Calculated properties

rev-vdW-DF2 gives the band of the umbrella of CH3 bonded to O (mixed with the antisymmetric deformation of CH3 bonded to O; 3 modes per cell) at the reacting site after the step O-H* + Si(nPr)(OMe)3 → O-Si(nPr)(OMe)2* + MeOH on α-cristobalite SiO2(101) with 4.9 single silanols per nm² (1.6 nm² cell) (remark: such values missed their lab check in r2SCAN+rVV10; the product may have lower forms) an intensity-weighted centroid of the harmonic frequencies of 1432 cm-1.
HSE06 at r2SCAN's lattice predicts that an Y–N defect pair (Y$_\text{Hf}$–N$_\text{O}$) in monoclinic HfO$_2$ in P2$_1$/c (charge +4, at a 3-fold site of O, C1 symmetry, local vibrational mode: the 2nd highest of 3, mainly a stretch of O-N) (remark: its lab check passed, but had no case like this) has a harmonic wavenumber ν̃ of 1325 cm-1.